At the r2SCAN meta-GGA level, CoFeHf$_6$ [Amm2, #38] shows a first-neighbor distance r(Hf–Co) of 2.58 Å and a first-neighbor distance r(Hf–Fe) of 2.59 Å.